First-principles data

| Crystal | Symmetry | System | Functional | Remark | Result |
|---|---|---|---|---|---|
| As2BaCuRu | I-4m2 | uniaxial strain ∥ [001]: +1% | r2SCAN meta-GGA | - | density of states within about 0.2 eV of the Fermi energy 0.678 states/eV per atom; E(ε) − E(0) 0.376 meV atom⁻¹; stress along the uniaxial loading direction (positive for tension) 0.532 GPa |
| 3C-carborundum | - | - | PET-MAD-S 1.6+D3(BJ) (machine-learned potential) | - | energy relative to the R3m phase -2.46 meV atom⁻¹ |
| MgO2Sn | P21/m | - | DFT-LDA | doubtful: it includes the strain energy of another functional's geometry | enthalpy of formation -2.08 eV/atom |
| Li5TiP3 | C2/c | - | PET-OMat-S (machine-learned potential) | - | atomic volume 16.6 Å³/atom |